orthorhombic VTaN$_{2}$ [Imm2] by r²SCAN+rVV10 (remark: doubtful) => D(E) averaged from about 0.2 eV below to about 0.2 eV above E$_{F}$ 0.066 states/eV per atom
Sr3CrN3 [P63/m], (0001) surface, 13.0 Å film by DFT-PBEsol (remark: doubtful: a reported test of magnetic order or of stability may not show what is said of it) => D(E) averaged from about 0.2 eV below to about 0.2 eV above E$_{F}$ 0.229 states/eV per atom
B2 CoAl [Pm-3m], (110) surface, 10.1 Å film by DFT (LDA) => D(E) averaged from about 0.2 eV below to about 0.2 eV above E$_{F}$ 0.622 states/eV per atom
tetragonal CrTiN$_{2}$ [P4/mmm], (110) slab, 4.2 Å film by DFT-PBE => D(E) averaged from about 0.2 eV below to about 0.2 eV above E$_{F}$ 0.440 states/eV per atom, spin polarisation near the Fermi level 11.57 %, maximum site-projected spin moment 2.324 μ_B
Ni3Sn2Sb2 [C2/m], (001) surface, 5.1 Å film by DFT (LDA) => D(E) averaged from about 0.2 eV below to about 0.2 eV above E$_{F}$ 0.582 states/eV per atom
tetragonal Fe$_{2}$AsI [P4mm], two-dimensional crystal, 2 layers by DFT (LDA) => D(E) averaged from about 0.2 eV below to about 0.2 eV above E$_{F}$ 0.577 states/eV per atom, spin polarisation near the Fermi level 2.95 %, maximum site-projected spin moment 2.590 μ_B
In [R-3m] by DFT-r2SCAN => D(E) averaged from about 0.2 eV below to about 0.2 eV above E$_{F}$ 0.367 states/eV per atom, mean carrier speed at the Fermi energy 16.47 10⁵ m/s
rock-salt titanium(III) nitride, (001) slab, 8.4 Å film by DFT-PBEsol => D(E) averaged from about 0.2 eV below to about 0.2 eV above E$_{F}$ 0.513 states/eV per atom